cubic SrHfO₃, at 5 GPa by PBEsol → V/N 13.5 Å^3/atom